Simulation summary

calcite-type manganous carbonate, ε_[11-20] = +1%, uniaxial; r2SCAN; magnetic moment 0.0 μB per atom
FeLi2O3 [C2/m, no. 12], under biaxial strain of +2% in the (001) plane; vdW-DF; magnetic moment 0.3 μB per atom
IrMn [P4/mmm], +2.4% biaxial strain in the (001) plane; SCAN; magnetic moment 0.0 μB per atom
chromous bromide [C2/m, no. 12], under an applied pressure of 3 GPa; PBE (remark: not the ground state); magnetic moment 1.3 μB per atom
Fe2Mn [P-3m1, no. 164], biaxially strained by -3% in the (0001) plane, cell otherwise fixed; PBEsol; magnetic moment 1.6 μB per atom
AlFeBi2O6 [R3, no. 146], [0001] axis strained by +3%, remaining dimensions unchanged; PBE; magnetic moment 0.5 μB per atom
CuNiCo2 [Pmm2, no. 25]; PW91; magnetic moment 1.0 μB per atom
C14 Mn2Zr [P6_3/mmc, no. 194]; LDA; magnetic moment 0.4 μB per atom